Computed values

According to PBE0-D3(BJ), gaseous AlMe2(Me-amd) (Me-amd: N,N'-dimethylacetamidinato) has a permanent dipole moment of 3.95 D, an E<sub>HOMO</sub> of -6.21 eV, a calculated E<sub>LUMO</sub> − E<sub>HOMO</sub> of 5.80 eV, a zero-point vibrational energy of 532.6 kJ mol⁻¹, a S°_298 of 486 J/(mol K) and a harmonic frequency of the strongest IR band of 1605 cm⁻¹. According to DFT (PBEsol), TiO<sub>2</sub>:Al,F (rutile, 1 Al_Ti + 1 F_O in 8 f.u.) (lowest arrangement found, (110) film clamped to the lattice of IrO2, space group Cm) (remark: not checked against measurements) has a ΔE<sub>strain</sub> relative to the unstrained structure of 138.2 meV per formula unit, a mean biaxial stress (negative if compressive) of 6.7 GPa, an in-plane misfit strain from the basal lattice constant (tensile positive) of -2.40 % and an imposed in-plane lattice strain via the c-axis length (+ = tensile) of 7.49 %. At the scalar-relativistic r2SCAN level, an isolated system of one neutral germanium atom and one neutral iodine atom (lowest electronic state found, relative to the separate atoms) (remark: not checked against measurements) shows an interatomic potential energy U(r) at r = 0.3 Å of 10089.5 eV, an interatomic potential energy U(r) at r = 0.35 Å of 6825.2 eV, an interatomic potential energy U(r) at r = 0.4 Å of 4806.3 eV, an interatomic potential energy U(r) at r = 0.45 Å of 3381.3 eV, an interatomic potential energy U(r) at r = 0.5 Å of 2436.2 eV and an interatomic potential energy U(r) at r = 0.6 Å of 1369.1 eV. At the harmonic transition-state theory on RPBE//rev-vdW-DF2 level, the reaction I2* → 2 I* on Ru/Si-terminated CsCl-type RuSi(110) (remark: no saddle, as the path falls straight to the products; a reactant or product has no intact minimum) shows a base-10 logarithm of the per-site reverse rate constant in s⁻¹ at 300 °C and unit coverages of 1.8. At the r2SCAN+rVV10 level, the short-circuited ZrB<sub>2</sub>/wz-GaN/ZrB<sub>2</sub> heterostructure (B-terminated electrodes, all layers (0001)-oriented) (8 cation planes thick, AlB2-type ZrB2 strained to fit the film, abrupt single-domain model, planes counted from the interface that the polarization points away from) (remark: not checked against measurements) shows a local cation–anion polar displacement normal to the interface at cation plane 7 of 0.66 angstrom and a local cation–anion polar displacement normal to the interface at cation plane 8 of 0.68 angstrom. According to rev-vdW-DF2//r2SCAN+rVV10, the etch step *ReCl3 + *Cl → ReCl4(g) (the Re is an adatom, and takes Cl from the terrace) on Re(0001) with 3.8×10¹⁴ cm⁻² Cl adsorbed on the terrace (1.05 nm² cell) (remark: not checked against measurements; the open-shell product is less sure; the path was followed in a higher electronic state) has an E<sub>des</sub>(product) of 5.05 eV. According to r2SCAN-D4//ωB97X-D3(BJ), the gas-phase ion-pair formation e⁻ + MgCl(OEt) → Mg(OEt)⁺ + Cl⁻ + e⁻ (remark: not checked against measurements) has a thermochemical threshold at 0 K of 8.49 eV. At the r2SCAN meta-GGA level, Si on Zr's site next to interstitial O in monoclinic ZrO2 in P21/c (charge 0, atom: O with 1 O at 1.46 Å, 1 Si at 1.75 Å and 1 Zr at 2.44 Å, part of the defect) shows a ground-state partial charge on oxygen from Bader analysis of -0.83 e.